{"compound": "glassy InGaZnO₄", "system": "O atom (bonded to 1 Ga and 3 Zn; 2.88 Å from the defect) at an O vacancy holding one H (charge +1; as H on metal; the missing O was bonded to 1 In, 1 Ga and 2 Zn; nearest metals Ga at 2.0 Å, Zn at 2.2 Å, Zn at 2.4 Å, In at 3.0 Å and Ga at 3.1 Å)", "method": "r2SCAN meta-GGA", "remark": "not checked against measurements; a learned potential made the glass; without the cell's charged background, about 0.2 eV higher per unit of positive charge; with the core hole its sign may differ", "initial-state O 1s core-level shift (CLS) from the mean O binding energy in the defect-free film [eV]": 0.98, "O 1s binding energy shift without final-state effects, relative to the same atom in the absence of the defect [eV]": 0.21}